r²SCAN gives N4 Ni7 Sr3 [Immm, #71] a frequency of the softest optical mode at the Brillouin-zone center of -52 cm⁻¹ and a highest Γ-point phonon frequency without LO–TO splitting of 893 cm⁻¹.

r2SCAN+rVV10 predicts that Cu1 O3 V1 [C2/c, #15] has a frequency of the softest optical mode at the Brillouin-zone center of 3 cm⁻¹ and a wavenumber of the highest vibrational mode at the Brillouin zone center with TO–LO splitting of 922 cm⁻¹.